DFT results

According to rev-vdW-DF2, a neutral molybdenum-on-tungsten antisite defect in hexagonal ordered W0.5Mo0.5SeTe [P-6m2] (biaxially strained by -0.75% in the (0001) plane (ordered-cell indices), supercell of 24 atoms) has a calculated widest gap near the Fermi level of 0.546 eV and a calculated gap between filled and empty levels of 0.546 eV.
According to HSE06@PBE, zinc-blende GaP [F-43m] has a calculated widest gap near the Fermi level of 2.182 eV and a calculated gap between filled and empty levels of 2.182 eV. When it is measured, the band gap is 2.26 eV (approximate).
According to PBE+D3(BJ), monoclinic ordered In0.4Al0.6Sb [Cm] has a calculated widest gap near the Fermi level of 0.380 eV and a calculated gap between filled and empty levels of 0.380 eV.
According to GGA-PBE, sulfur substituting for bromine in orthorhombic ordered InBr0.5I0.5 [Amm2] (substitution level 1/6) has a calculated widest gap near the Fermi level of 0.903 eV and a calculated gap between filled and empty levels of 0.000 eV.
According to HSE06@PBE, monoclinic ordered Sn0.5Ge1.5SiN4 [Pm] has a calculated widest gap near the Fermi level of 3.345 eV and a calculated gap between filled and empty levels of 3.345 eV.
At the GGA-PBEsol level, a neutral magnesium-on-zinc antisite defect (site 1 of 2) in trigonal ordered Mg0.5Zn0.5O [P3m1] (32-atom host supercell) shows a calculated widest gap near the Fermi level of 1.718 eV and a calculated gap between filled and empty levels of 1.718 eV. Measurements on Mg0.5Zn0.5O (alloy) find a band gap of 4.5 eV (film).
At the GGA-PBEsol level, a neutral S-on-C antisite in Ga2CS [Cm] (under +3.6% of biaxial strain in the (10-10) plane (on the ordered crystal's own axes), 32-atom cell) shows a calculated widest gap near the Fermi level of 0.864 eV and a calculated gap between filled and empty levels of 0.000 eV.
At the SCAN level, orthorhombic MgSe2O5 [Pbcn] shows a calculated widest gap near the Fermi level of 3.395 eV and a calculated gap between filled and empty levels of 3.395 eV.